{"formula": "CdZn3STe3", "sg": "Cm", "xc": "HSE06", "calculated band gap [eV]": 1.63}
{"formula": "HgGe2S2", "sg": "R-3m", "xc": "SCAN+rVV10", "calculated band gap [eV]": 0.47}
{"formula": "Ir2Pt", "case": "(010) film, about 12 Å thick, with Cu for the outermost Ir", "xc": "vdW-DF-cx", "calculated band gap [eV]": 0.00}
{"formula": "CuFe2S3", "sg": "Pnma", "xc": "LDA", "calculated band gap [eV]": 0.00}
{"formula": "MgAg₂Cu", "case": "slab cut parallel to the (110) plane, approx. thickness 11 Å, Cd instead of the outermost Ag", "xc": "HSE06", "calculated band gap [eV]": 0.00}
{"formula": "ZrNb₂C₂", "case": "slab cut parallel to the (100) plane, ~10 Å thick, indexed on the ordered crystal's axes, outermost C replaced by Ge", "xc": "r2SCAN", "calculated band gap [eV]": 0.00}
{"formula": "monoclinic Mo₂Rh₂Pt₅", "sg": "C2/m, #12", "xc": "HSE12s", "calculated band gap [eV]": 0.00}
{"formula": "Cd3Hg2SeTe4", "sg": "Imm2", "xc": "HSE06", "calculated band gap [eV]": 0.74}
{"formula": "tetragonal Ti₂PdSi₂", "sg": "P4/mbm, #127", "case": "(100) surface plane, 9.3 Å thin film", "xc": "PBEsol", "calculated band gap [eV]": 0.00}
{"formula": "tetragonal WCo₃Al₂", "sg": "P4/mmm, #123", "case": "(101) surface plane, 10.5 Å thin film", "xc": "r2SCAN", "remark": "doubtful", "calculated band gap [eV]": 0.00}
{"formula": "monoclinic CuAlSTe", "sg": "Cc, #9", "case": "(010) surface plane, 4.0 Å thin film", "xc": "PBEsol+D3(BJ)", "calculated band gap [eV]": 2.17}
{"formula": "tetragonal Zr₄PdAu", "sg": "P4/mmm, #123", "xc": "HISS", "calculated band gap [eV]": 0.00}